Simulation summary

Ni on Ga's site in β-Ga2O3 in C2/m (octahedral Ga site, charge +1, no free-carrier scattering, 1e20 defects/cm³, 300 K, relaxation-time approximation) was studied in HSE06 (partly with r2SCAN force constants) + T-matrix and Boltzmann transport (remark: the same calculation in r2SCAN missed its lab check on dopants that give free carriers; the defect's scattering is probably a little low; the change in the bonds probably reaches beyond the atoms calculated), where its phonon frequency (below which 50% of the heat is carried) equals 2.2 THz and its phonon mean free path (below which 50% of the heat is carried) equals 76 nm.
V_Zn in zinc selenide (ZnSe) (defect charge -2, conc. 1E20 cm-3, temp. 300 K, relaxation-time approx., w/o free-carrier scattering) was studied in PBEsol (partly with r2SCAN force constants) + T-matrix and Boltzmann transport (remark: the same calculation in r2SCAN missed its lab check on dopants that give free carriers; the defect's scattering is probably a little low; a lower structure may have been missed; this charge state may not be the stable one), where its phonon frequency (below which 50% of the heat is carried) equals 1.0 THz and its phonon mean free path (below which 50% of the heat is carried) equals 170 nm.